According to MACE-MPA-0 (machine-learned potential), Br₃CaMgPSn (Pmmm) has a Hill-averaged shear modulus GH of 17.09 GPa, a Hill-averaged Young's modulus of 43.96 GPa, a maximum zone-centre vibrational frequency of the computational cell of 199.4 cm⁻¹, a νH of 0.286, an aggregate compressional wave velocity VP of 3.879 km/s and a transverse wave speed cT in a polycrystalline solid of 2.124 km/s.